Calculated properties

| Compound | Symmetry | System | Method | Remark | A_iso(³³S) [MHz] | Uniaxial hyperfine constant (A∥ − a)/2 of sulfur-33 [MHz] |
|---|---|---|---|---|---|---|
| monoclinic HfO2 | P21/c | S on O's site next to W on Hf's site, charge 0, spin 1, on the O site with 3 Hf at a mean 2.08 Å, about C1 symmetry, nucleus: S with 1 W at 2.28 Å and 2 Hf at 2.39 to 2.53 Å, part of the defect, 2.28 Å from the atom with the most spin | r2SCAN on HSE06 geometries | the isotropic part lacks core polarization | -3.63 | -1.28 |
| zinc-blende gallium monophosphide | F4̄3m | S incorporated on the P sublattice complexed with N incorporated on the P sublattice (SP–NP), charge 0, spin 1/2, about Cs symmetry, nucleus: S with 4 Ga at 2.40 to 2.59 Å, part of the defect, 2.59 Å from the atom with the most spin | HSE06 | this charge is never the stable one; the isotropic part lacks core polarization | 86.3 | 2.39 |
| α-quartz SiO2 | P3221 | S on O's site next to a vacancy of O, charge +1, spin 1/2, about C1 symmetry, nucleus: S with 2 Si at 2.10 Å, part of the defect, 2.1 Å from the atom with the most spin | DD-PBE0 on HSE06 geometries | this charge is never the stable one; the isotropic part lacks core polarization | 63.0 | 10.5 |
| wurtzite gallium mononitride | P6₃mc | Ga vacancy complexed with S incorporated on the N sublattice (VGa–SN), charge 0, spin 1, about C1 symmetry, nucleus: S with 3 Ga at 2.25 to 2.29 Å, part of the defect, 3.07 Å from the atom with the most spin | r2SCAN on HSE06 geometries | the isotropic part lacks core polarization | 16.0 | 2.17 |